According to DFT (PBE), CdPbSTe (space group No. 160) has an energy of formation of -0.42 eV/atom.